Formula & Space group & System & Functional & Remark & Result \\
\hline
cubic In$_2$O$_3$ & - & nitrogen on the oxygen site adjacent to interstitial hydrogen, charge +1, spin 1/2, about C1 symmetry, nucleus: In with 5 O at 2.14 to 2.32 Å and 1 N at 2.15 Å, 2.15 Å from the atom with the most spin & r2SCAN on HSE06 geometries & this charge is never the stable one; the sign means little, as η is near 1 & e²Qq/h of ¹¹⁵In -212 MHz \\
Ga1 In1 O4 Zn1 & P2/m & fluorine on the oxygen site adjacent to interstitial fluorine, Ga and Zn ordered in rows, charge +2, spin 1, on the O site with 2 Ga and 2 Zn at a mean 1.99 Å, about C1 symmetry, nucleus: In with 6 O at 2.15 to 2.24 Å, 3.08 Å from the atom with the most spin & PBEsol on HSE06 geometries & the defect's images may have set the spin's place & e²Qq/h of ¹¹⁵In 182 MHz; site spin magnetisation (Voronoi-cell integration) -0.001 electrons \\